Simulation summary

monoclinic ordered Zr0.25Ti0.75Si in No. 6 / r2SCAN meta-GGA / density of states within about 0.4 eV of the Fermi level: 0.363 states/eV per atom / energy relative to the P21/m order: -0.765 meV/atom
MgCuZn in Imma, +1% uniaxial strain along [100] / DFT (PBEsol) / density of states within about 0.2 eV of the Fermi level: 0.242 states/eV per atom / uniaxial stress, positive in tension: 1.524 GPa
trigonal Zr2Si4CGe5 in No. 156 / PET-OMat-S (machine-learned potential) / energy of formation: 0.25 eV/atom
cubic Tl2TeCl6 in No. 225 / GW (G₀W₀@PBE) / theoretical band gap: 3.32 eV
rhombohedral CoRh in No. 166, [11-20] axis strained by +2%, remaining dimensions unchanged / CHGNet 0.3.0 (machine-learned potential) / energy relative to the unstrained cell: 4.711 meV/atom / uniaxial stress, positive in tension: 5.493 GPa
tetragonal KH2N in No. 138 / PBE+D3(BJ) / mean electron mass: 0.41 m_e
yttrium(III) chloride, free-standing 2D crystal, -1.5% in-plane biaxial strain / HSE06@PBE / theoretical band gap: 6.64 eV
tetragonal Al2ScLaO6 in No. 121 / DFT (PBEsol) / mean electron mass: 1.32 m_e